Within optB88-vdW//rev-vdW-DF2, decomposition of adsorbed Mo(CH2CHCH2)3(CH2CHCH) to adsorbed Mo(CH2CHCH2)3 and adsorbed CH2CHCH on the Mo(110) surface (remark: the same calculation in rev-vdW-DF2 missed its lab check; the barrier may be far too high, as the path may not begin at the reactant's lowest pose; only an estimate, as no saddle converged) is found to have an activation barrier from the adsorbed reactant of 1.44 eV. La,Nb-codoped polar orthorhombic Hf0.5Zr0.5O2 (Pca2₁) with 12.5% La and 12.5% Nb on the cation sites (stress-free, one quasi-random Hf12Zr12La4Nb4O64 cell, uniform polarization reversal through the tetragonal structure) was studied in r2SCAN+rVV10, where its mean travel of the anions relative to the cations equals 0.536 Å and its effective charge of an anion over its travel equals -1.98 e. C on N's site next to a vacancy of N in wurtzite AlN (space group P63mc) (in its lowest form at each charge) was studied in HSE06 (remark: not checked against measurements), where its transition level above valence band (+1/0) equals 1.45 eV, its pressure coefficient of the transition level's height above the valence band (+1/0) equals -21 meV/GPa and its pressure coefficient of the transition level's depth below the conduction band (+1/0) equals 65 meV/GPa. Within rev-vdW-DF2, the reaction Rh(acac)(cod)(g) + 11 O2(g) → Rh(s) + 11 CO2(g) + 2 CO(g) + 19/2 H2(g) (acac: acetylacetonate, cod: 1,5-cyclooctadiene) (remark: this method missed its lab check, putting depositions too far uphill) is found to have an electronic reaction energy of -39.58 eV, a reaction free energy with each gas at 1 bar (200 °C) of -47.58 eV, a reaction free energy with each gas at 1 bar (300 °C) of -48.90 eV and a reaction free energy with each gas at 1 bar (400 °C) of -50.25 eV. A Ga atom (bonded to 4 O; 3.34 Å from the defect) at interstitial H (charge +1; as a hydroxyl; nearest metals In at 2.6 Å, In at 2.7 Å, Ga at 2.8 Å, In at 2.8 Å and Ga at 2.9 Å) in amorphous In-Ga-O with In:Ga = 1:1 was studied in LAK on r2SCAN geometries (remark: such values missed their lab check; a learned potential made the glass), where its quadrupole coupling C_Q of ⁷¹Ga equals -10.1 MHz. Within PBEsol, m-Hf0.5Zr0.5O2 (space group P21/c) with uncompensated oxygen vacancies at 1.56% of oxygen sites (clamped to the polar phase's (001) plane at -2% biaxial strain, in its own lowest orientation, one quasi-random Hf16Zr16O63 cell) (remark: not checked against measurements) is found to have a shortest edge of the pseudocubic cell of 4.934 Å, a middle edge of the pseudocubic cell of 5.136 Å and a longest edge of the pseudocubic cell of 5.347 Å. Within rev-vdW-DF2, CH3CH2CH2CH2* → CH3CH2CH2CH* + H* on Ru(0001) is found to have a C-H distance in the transition state (breaking bond) of 1.55 Å, a magnitude of the transition state's imaginary frequency (rigid slab) of 825 cm-1, a net Bader charge on the adsorbate in the transition state of -0.32 e and a zero-point correction to the forward barrier of -0.15 eV. gaseous CH2C≡CH (name: propargyl radical) was studied in r2SCAN-D4//ωB97X-D3(BJ), where its adiabatic ionization energy equals 8.85 eV. An O atom (bonded to 1 In, 1 Ga and 1 Zn; 2.77 Å from the defect) at an O vacancy holding one H (charge -1; as H on metal; the missing O was bonded to 2 In, 1 Ga and 1 Zn; nearest metals Zn at 1.8 Å, In at 1.8 Å, Ga at 1.9 Å, In at 2.7 Å and Ga at 3.3 Å) in amorphous InGaZnO4 quenched at 270 K/ps was studied in r2SCAN (remark: not checked against measurements; a learned potential made the glass; it may ionize in a larger cell; metals trap two of the electrons, and in HSE06 such forms are almost never as stable as charge +1; includes a lasting rearrangement of the glass; without the cell's charged background, about 0.2 eV higher per unit of positive charge; with the core hole its sign may differ), where its initial-state O 1s binding-energy shift (relative to its element's mean in the defect-free film) equals 0.03 eV and its initial-state O 1s binding-energy shift (relative to the same atom without the defect) equals 0.08 eV. gaseous Ir(OAc)2⁻ (singlet, anion of: bis(acetato)iridium) was studied in ωB97X-D3(BJ), where its zero-point energy equals 2.810 eV. antipolar ZrO2 (orthorhombic, Pbca, No. 61) with site occupancies of 3.12% Sc (cation) and 1.56% F (anion) (stress-free, one quasi-random Zr31ScO63F cell) was studied in HSE06 on r2SCAN+rVV10 geometries (remark: not checked against measurements), where its calculated band gap (counting any defect levels) equals 5.48 eV. the Ru–Ag pair (neutral atoms, isolated) (lowest electronic state found, spin-unrestricted) was studied in scalar-relativistic r2SCAN, where its expectation value of S² (0.35 Å apart) equals 8.76, its expectation value of S² (0.4 Å apart) equals 3.77, its expectation value of S² (0.45 Å apart) equals 3.78, its expectation value of S² (0.5 Å apart) equals 2.38, its expectation value of S² (0.6 Å apart) equals 1.02 and its expectation value of S² (0.7 Å apart) equals 3.76.